## rhombohedral lanthanum zirconium selenide (LaZr4Se8) (R-3m, No. 166)
r2SCAN+rVV10 results
La 5d contribution to N(EF) in states per eV per La atom: 0.28
La 4f contribution to N(EF) in states per eV per La atom: 0.13
Zr 4d contribution to N(EF) in states per eV per Zr atom: 0.80
Se 4p contribution to N(EF) in states per eV per Se atom: 0.090

## orthorhombic manganese niobium telluride (MnNbTe5) (Cmcm, No. 63)
r2SCAN+rVV10 results
Mn 3d contribution to N(EF) in states per eV per Mn atom: 0.17
Nb 4d contribution to N(EF) in states per eV per Nb atom: 0.24
Te 5s contribution to N(EF) in states per eV per Te atom: 0.008
Te 5p contribution to N(EF) in states per eV per Te atom: 0.21

## hexagonal intermetallic Ca2Ag (P-62m, No. 189)
r²SCAN results
Ca 3d contribution to N(EF) in states per eV per Ca atom: 0.62
Ag 4d contribution to N(EF) in states per eV per Ag atom: 0.027

## cubic lanthanum zinc silicide (La4ZnSi) (F-43m, No. 216)
r²SCAN results
La 5d contribution to N(EF) in states per eV per La atom: 0.90
La 4f contribution to N(EF) in states per eV per La atom: 0.082
Zn 3d contribution to N(EF) in states per eV per Zn atom: 0.010
Si 3p contribution to N(EF) in states per eV per Si atom: 0.25

## trigonal intermetallic Sc2ZrZn3 (P-3m1, No. 164)
r²SCAN results
Sc 3d contribution to N(EF) in states per eV per Sc atom: 1.02
Zr 4d contribution to N(EF) in states per eV per Zr atom: 1.11
Zn 3d contribution to N(EF) in states per eV per Zn atom: 0.018

## orthorhombic intermetallic La11Pt4Ga9 (Cmmm, No. 65)
r²SCAN results
La 5d contribution to N(EF) in states per eV per La atom: 0.61
La 4f contribution to N(EF) in states per eV per La atom: 0.093
Pt 5d contribution to N(EF) in states per eV per Pt atom: 0.14
Ga 4s contribution to N(EF) in states per eV per Ga atom: 0.027
Ga 4p contribution to N(EF) in states per eV per Ga atom: 0.37

## Zr8Pd3Ag (P4/mmm)
r²SCAN results
Zr 4d contribution to N(EF) in states per eV per Zr atom: 0.59
Pd 4d contribution to N(EF) in states per eV per Pd atom: 0.25
Ag 4d contribution to N(EF) in states per eV per Ag atom: 0.038

## monoclinic intermetallic Ni2RhZn2 (C2/m, No. 12)
r²SCAN results
Ni 3d contribution to N(EF) in states per eV per Ni atom: 0.99
Rh 4d contribution to N(EF) in states per eV per Rh atom: 1.01
Zn 3d contribution to N(EF) in states per eV per Zn atom: 0.013

## Ta2Cr3Mn (R-3m)
r²SCAN results
Ta 5d contribution to N(EF) in states per eV per Ta atom: 0.53
Cr 3d contribution to N(EF) in states per eV per Cr atom: 0.84
Mn 3d contribution to N(EF) in states per eV per Mn atom: 0.92

## orthorhombic intermetallic YZrNi2 (Amm2, No. 38)
r²SCAN results
Y 4d contribution to N(EF) in states per eV per Y atom: 0.75
Zr 4d contribution to N(EF) in states per eV per Zr atom: 1.00
Ni 3d contribution to N(EF) in states per eV per Ni atom: 0.31

## Ca2AgOsO6 (R3)
r²SCAN results
Ag 4d contribution to N(EF) in states per eV per Ag atom: 0.13
Ca 3d contribution to N(EF) in states per eV per Ca atom: 0.072
Os 5d contribution to N(EF) in states per eV per Os atom: 1.74
O 2p contribution to N(EF) in states per eV per O atom: 0.29

## rhombohedral intermetallic Ba2Mg17 (R-3m, No. 166)
r²SCAN results
Ba 5d contribution to N(EF) in states per eV per Ba atom: 1.32

## tetragonal intermetallic NiRhPd (I4mm, No. 107)
r²SCAN results
Ni 3d contribution to N(EF) in states per eV per Ni atom: 1.15
Rh 4d contribution to N(EF) in states per eV per Rh atom: 0.87
Pd 4d contribution to N(EF) in states per eV per Pd atom: 0.45

## tetragonal intermetallic Ni15CuAl4 (P4/mmm, No. 123)
r²SCAN results
Ni 3d contribution to N(EF) in states per eV per Ni atom: 0.64
Cu 3d contribution to N(EF) in states per eV per Cu atom: 0.35
Al 3p contribution to N(EF) in states per eV per Al atom: 0.14

## NiH (Fm-3m)
r²SCAN results
Ni 3d contribution to N(EF) in states per eV per Ni atom: 0.63
H 1s contribution to N(EF) in states per eV per H atom: 0.059

## orthorhombic calcium nickel germanide (CaNiGe2) (Cmcm, No. 63)
r²SCAN results
Ca 3d contribution to N(EF) in states per eV per Ca atom: 0.27
Ni 3d contribution to N(EF) in states per eV per Ni atom: 0.53
Ge 4s contribution to N(EF) in states per eV per Ge atom: 0.049
Ge 4p contribution to N(EF) in states per eV per Ge atom: 0.34

## rhombohedral intermetallic Hf4Co2IrCu (R-3m, No. 166)
r²SCAN results
Hf 5d contribution to N(EF) in states per eV per Hf atom: 0.47
Co 3d contribution to N(EF) in states per eV per Co atom: 0.14
Ir 5d contribution to N(EF) in states per eV per Ir atom: 0.086
Cu 3d contribution to N(EF) in states per eV per Cu atom: 0.11

## monoclinic intermetallic CaAu3Sn2 (C2/m, No. 12)
r²SCAN results
Ca 3d contribution to N(EF) in states per eV per Ca atom: 0.25
Au 5d contribution to N(EF) in states per eV per Au atom: 0.080
Sn 5s contribution to N(EF) in states per eV per Sn atom: 0.074
Sn 5p contribution to N(EF) in states per eV per Sn atom: 0.41

## orthorhombic titanium tantalum silicide (Ti5Ta5Si6) (Amm2, No. 38)
r²SCAN results
Ti 3d contribution to N(EF) in states per eV per Ti atom: 0.99
Ta 5d contribution to N(EF) in states per eV per Ta atom: 0.93
Si 3p contribution to N(EF) in states per eV per Si atom: 0.10

## tetragonal molybdenum nickel silicide (MoNi9Si2) (P4/mmm, No. 123)
r²SCAN results
Mo 4d contribution to N(EF) in states per eV per Mo atom: 1.99
Ni 3d contribution to N(EF) in states per eV per Ni atom: 0.60
Si 3p contribution to N(EF) in states per eV per Si atom: 0.36

## orthorhombic intermetallic Pd3CuAu2 (Cmmm, No. 65)
r²SCAN results
Pd 4d contribution to N(EF) in states per eV per Pd atom: 0.60
Cu 3d contribution to N(EF) in states per eV per Cu atom: 0.19
Au 5d contribution to N(EF) in states per eV per Au atom: 0.16

## hexagonal Ge1 Hf3 N2 (P63/mmc, No. 194)
r²SCAN results
Hf 5d contribution to N(EF) in states per eV per Hf atom: 0.39
Ge 4s contribution to N(EF) in states per eV per Ge atom: 0.043
Ge 4p contribution to N(EF) in states per eV per Ge atom: 0.21
N 2p contribution to N(EF) in states per eV per N atom: 0.079

## cubic intermetallic YScRu2 (Fm-3m, No. 225)
r²SCAN results
Y 4d contribution to N(EF) in states per eV per Y atom: 0.41
Sc 3d contribution to N(EF) in states per eV per Sc atom: 0.35
Ru 4d contribution to N(EF) in states per eV per Ru atom: 0.66

## Sr3Ir2Ga4 (C2/m)
r²SCAN results
Sr 4d contribution to N(EF) in states per eV per Sr atom: 0.40
Ir 5d contribution to N(EF) in states per eV per Ir atom: 0.50
Ga 4s contribution to N(EF) in states per eV per Ga atom: 0.036
Ga 4p contribution to N(EF) in states per eV per Ga atom: 0.55